First-principles data

Crystal	Case	Functional	Remark	Result
gas-phase reaction Al(CH3CH(CH2)CH3)2Cl → AlH(CH3CH(CH2)CH3)Cl + CH3C(CH2)CH3	-	rev-vdW-DF2//PBE0-D3(BJ)	the same calculation in ωB97M-V missed its lab check	298 K enthalpy of reaction 98.4 kJ mol⁻¹
HN(CH3)2(ads) → N(CH3)2(ads) + H(ads) on Si-terminated PtSi(011) (axes b < a < c)	-	rev-vdW-DF2	this method missed its lab check	activation energy from the adsorbed reactant 0.91 eV; transition-state energy relative to the gas-phase reactant -0.76 eV
BF3 on α-cristobalite SiO2 (101) with 4.9 CH3 groups bonded to Si per square nanometre	molecular adsorption, coverage 0.61 nm⁻²	r²SCAN+rVV10	-	q_ads (Bader, net) -0.04 e; vacuum energy level shift on adsorption 0.07 eV
lanthanum-doped Al0.67Sc0.33N, hexagonal BN-like polymorph with planarity enforced, 8.33% cation-site doping	wz (0001) in-plane lattice, ε∥ = +2%, 1 SQS, Al28Sc16La4N48	r2SCAN	not checked against measurements	total energy relative to the wurtzite-structure film 200.6 meV per formula unit